Simulation summary

Calculations on in-plane Bi diffusion at the Cu(111)/TiN(111) coincidence interface (Ti-terminated TiN) (domain-matched at 4:3 surface unit cells, 30° twist, TiN carrying strains of -2.4% and -2.4%) with PBEsol (remark: the same calculation in r2SCAN missed its lab check; an idealized interface) yield an energy change on segregation from the lowest-energy site in bulk Cu (negative if energetically favourable) of -0.43 eV.

With r²SCAN with HSE06 band edges, we obtain for In-site Ti in tetragonal ordered In0.5Al0.5P (space group No. 115) (remark: less sure for a partly filled d or f shell; this method missed its lab check) a (+/0) level relative to the valence band maximum of 0.96 eV, a (+/0) level's depth below the conduction band minimum of 1.31 eV, a (0/-) level relative to the valence band maximum of 1.85 eV and a (0/-) level's depth below the conduction band minimum of 0.42 eV.

Calculations on the dissociation of adsorbed CH3 into adsorbed CH2 and H on Ir(211) with 8.2 preadsorbed CH3 per nm² (cell cross-section 1.09 nm^2) with rev-vdW-DF2 (remark: the barrier may be too high, as the path starts above the reactants' lowest state) yield a r(C···H) of the scissile bond in the transition structure of 1.46 Å, a ν‡ (magnitude of the imaginary frequency, fixed slab) of 766 1/cm, a net QTAIM charge on the adsorbate in the transition state of -0.13 e and a ZPVE correction to the forward barrier height of -0.12 eV.

Calculations on Cr at the Mo(110)/TiN(111) coincidence interface with Ti-terminated TiN (solute on the most compressed Mo site, one per 0.98 nm², 14:13 cell match, 0.8° rotation, TiN strain 0.2% and -2.7%) with r2SCAN (remark: not checked against measurements; an idealized interface, with no sites tried inside the TiN) yield a solute segregation energy, referenced to a substitutional site in bulk Mo (negative values favour segregation) of 0.01 eV.

With RPBE on r²SCAN geometries, we obtain for vacancy-assisted Ge migration in hexagonal Ta2AlC (space group No. 194) (replacing aluminum, with an aluminum-site vacancy as its partner) (remark: the same calculation in r2SCAN missed its lab check) a Q at fixed vacancy concentration of 0.48 eV.

With r2SCAN, we obtain for O interstitial in amorphous In-Ga-O (In:Ga = 3:1) (charge -2, as an oxide ion, with O bonded to Ga at 2.11 Å, In at 2.14 Å, In at 2.18 Å, In at 2.22 Å) (remark: a learned potential made the glass) a highest harmonic frequency from a partial Hessian of the defect atoms only of 501 1/cm and a Bader charge q_Bader of that O of -1.32 e.

With RPBE on r²SCAN geometries, we obtain for the recoil ejection of TiF from the surface of F/TiN(100) at a coverage of 2.8 atoms/nm² on the initially bare surface (0.71 nm² cell, 0 K, initial velocity along the outward normal given to the whole TiF unit, which is anchored by 5 Ti-N bonds and whose Ti sits 1.82 Å below the top atom) (remark: not checked against measurements) an unrelaxed removal energy of neutral TiF (all atoms fixed) of 7.47 eV.

With PBE0-D3(BJ)//ωB97X-D3(BJ), we obtain for the gas-phase ion-pair formation e⁻ + Co(MeCp)(chd) → Co(MeCp)⁻ + chd⁺ + e⁻ (chd: 1,3-cyclohexadiene) (remark: not checked against measurements; the double hybrid and the other functionals disagree) a thermochemical threshold at 0 K of 9.52 eV.

With r²SCAN with half a core hole, we obtain for an O atom (neighbours Zn at 2.07 Å (which has 4 O), Zn at 2.07 Å (4 O), In at 2.09 Å (4 O), In at 2.21 Å (5 O); 2.73 Å from the defect) at an O vacancy (charge +2; the missing O was bonded to 2 In, 1 Ga and 1 Zn; nearest metals Zn at 1.9 Å, Ga at 2.0 Å, In at 2.3 Å, In at 3.1 Å and In at 3.6 Å) in low-density amorphous InGaZnO4 (5.24 g/cm³) (smeared by 1 eV, energy axis anchored to the peak position measured for ZnO) (remark: such values missed their lab check; a learned potential made the glass; includes a lasting rearrangement of the glass) a leading-edge position of the O K-edge XAS at σ_abs = 0.25 Mb of 531.12 eV, an O K-edge XAS centroid (528–548 eV) of 538.77 eV, an O K-edge XAS peak position (1st of 4 peaks) of 533.8 eV, an O K-edge NEXAFS peak energy (2nd peak out of 4) of 536.7 eV, a position of the 3rd of 4 oxygen K-edge X-ray absorption peaks of 542.3 eV and a position of the 4th of 4 absorption peaks at the O K edge of 545.8 eV.

With PBEsol on r²SCAN geometries, we obtain for Ta on Ti's site in TiSi (space group Pnma) (remark: not checked against measurements) a solution energy of Ta relative to bulk Ta and bulk Ti of 0.51 eV.

With HSE06, we obtain for Mn on Ge's site in rutile GeO2 (space group P42/mnm) (net spin 3 μB at charge 0 and 4 μB at charge -1) (remark: a lower electronic state was found; such energies were too low in their lab check) a vertical photoluminescence energy for electron capture at charge 0 of 0.13 eV, a vertical photoionisation energy for electron release from charge state -1 of 2.43 eV, a vertical luminescence energy for valence-band hole capture, initial defect charge -1 of 1.35 eV and a vertical excitation energy from the VBM to the defect level, initial charge state 0 of 3.64 eV.

Calculations on an O atom (bonded to 2 In and 2 Zn; 2.89 Å from the defect) at an O vacancy holding one H (charge -1; as H on metal; the missing O was bonded to 2 In and 1 Zn; nearest metals In at 1.4 Å, In at 2.0 Å, Zn at 3.1 Å, Zn at 3.2 Å and In at 3.7 Å) in indium zinc oxide (amorphous, 2 In per 1 Zn) with r2SCAN (remark: such values missed their lab check; a learned potential made the glass; metals trap two of the electrons, and in HSE06 such forms are almost never as stable as charge +1; includes a lasting rearrangement of the glass) yield a ¹⁷O quadrupolar coupling constant C_Q of 2.37 MHz and a η (EFG) of 0.71.